Compound  Space group  Case  Theory  Remark  Result
gas-phase reaction LaCp2(NHMe) → LaCp2 + NHMe  -  -  PBE0-D3(BJ)  not checked against measurements  reaction entropy at 298 K and 1 bar 176 J/(mol K)
Mo  No. 229  (100) cleavage with W replacing Mo atoms at the fracture plane, 2.52 W atoms/nm² (1 per 4 primitive surface cells), charge-neutral supercell, cleaved between atomic layers 1.58 Å apart  DFT (r2SCAN)  r2SCAN probably overstates the clean faces' magnetism  rigid separation energy (rigidly separated, far apart) 7.790 J/m²
B2 Hf1  No. 191  Mo on the Hf site  DFT (r2SCAN)  -  Bader charge of Mo 0.90 e; magnetic moment of Mo 0 μB; relaxation volume -3.9 Å³; shortest Mo-B distance 2.50 Å; shortest Mo-Hf distance 3.13 Å
amorphous In-Zn mixed oxide with a molar In-to-Zn ratio of 1:2  -  O vacancy holding one H (charge 0; as H on metal; the missing O was bonded to 1 In and 3 Zn; nearest metals Zn at 2.0 Å, Zn at 2.3 Å, Zn at 2.3 Å, In at 2.4 Å and Zn at 2.7 Å)  hybrid DFT (HSE06)  not checked against measurements; a learned potential made the glass; it may ionize in a larger cell  energy relative to the mean of the two neighbouring charge states (positive if this form is never stable) 0.35 eV